[r²SCAN+rVV10] clean adatom/rest-atom reconstructed Si(111)-(2×2) after uptake of 3.9 HBr/nm², lateral cell area of 1.53 nm² (remark: a rebuilt layer, which a real surface needn't reach; from a provisional projection): mean H-Si ICOHP (added H bonded to 1 Si) = -6.07 eV, mean H-Si bond order ICOBI (added H bonded to 1 Si) = 0.94